Simulation summary

Mn_6 cluster on the clean Ti-terminated TiN(111) surface, most favorable lying-down configuration
functional: DFT (PBEsol)
remark: the slab's magnetism may be an artefact
r_min(Mn-Mn) within the cluster: 2.51 Å
minimum distance to surface Ti atoms: 2.56 Å
Σq_Bader over the cluster atoms: -2.52 e
Σm_Hirshfeld over the cluster atoms (spin only): 0.6 μB
cluster adhesion energy referenced to the unrelaxed gas-phase cluster in its supported shape (positive means bound): 14.86 eV

interstitial H in amorphous InGaZnO4 of low density (5.24 g/cm³), charge +1, as a hydroxyl whose O is bonded to In at 2.20 Å, In at 2.22 Å, In at 2.22 Å, with the next O 1.77 Å from H
functional: r2SCAN meta-GGA
remark: a learned potential made the glass; this method's wavenumbers just missed their lab check
harmonic wavenumber of the O–H stretching mode: 3328 cm⁻¹
d_O-H: 0.982 Å
Bader atomic charge of H: 0.59 e

CH3NH adsorbed on Cu(111)
functional: RPBE//rev-vdW-DF2
remark: the same calculation in rev-vdW-DF2 missed its lab check
E_form (ref. CH4(g), NH3(g), H2(g)): 1.83 eV

bare Ru(0001) slab, (cyclopentadienyl)tris(dimethylamido)hafnium adsorbed on a full inhibitor layer of benzaldehyde (bound by benzaldehyde → C7H5O* + ½ H2; 2.5 per nm²), less one molecule per cell,, 1.57 nm² surface unit cell, gas-phase pressure of 10 Pa
functional: transition-state theory on rev-vdW-DF2//r²SCAN+rVV10
remark: not checked against measurements; with estimated vibrations
log10(equilibrium coverage) of the molecularly adsorbed species at 250 °C, as a fraction of sites and with reactions neglected: -6.7

hydroxylated monoclinic HfO2(-111), with 2.3 terminal OH and 2.3 bridging OH per nm², band of the Hf-Cl stretch of Cl bonded to Hf (mixed with the skeletal bend at Hf bonded to three Cl and three O; skeletal bend at Hf bonded to Cl and six O; one mode per cell) at the reacting site before the step O-H* + O-HfCl3* → (O)2HfCl2* + HCl (earlier: HfCl4 binds at O-H and loses Cl as HCl), 1.3 nm² cell
functional: rev-vdW-DF2
mean bond length ⟨r⟩ of the stretching bonds: 2.356 Å

Os [P63/mmc], free-standing 3.02 nm thick (0001) film, 14 atomic layers, 300 K, current along [1-100]
functional: r2SCAN meta-GGA
remark: not checked against measurements
conductance per unit width in the ballistic limit (Fermi energy shifted by -0.2 eV): 48.1 G₀/nm
conductance per unit width in the ballistic limit (Fermi energy shifted by -0.1 eV): 46.3 G₀/nm
conductance per unit width in the ballistic limit (Fermi energy shifted by +0.1 eV): 47.5 G₀/nm
conductance per unit width in the ballistic limit (Fermi energy shifted by +0.2 eV): 48.5 G₀/nm

the gas-phase reaction MoI4 + SiH4 → MoHI3 + SiH3I
functional: ωB97M(2)//PBE0-D3(BJ)
remark: not checked against measurements; oxidative addition wasn't searched
one-step activation enthalpy at 298 K relative to the separated reactants: 89.0 kJ mol⁻¹

hydroxylated α-cristobalite SiO2(101) (single silanols, 4.9 OH/nm²), band of the symmetric C-H stretch of CH3 bonded to Si (2 modes per cell) at the reacting site after the step O-H* + SiMe3Cl → O-SiMe2Cl* + CH4, in-plane cell area of 1.6 nm²
functional: DFT (PBEsol)
remark: not checked against measurements; the product may have lower forms; rough, from few k-points
in-plane infrared intensity Ix + Iy per cell: 11 km/mol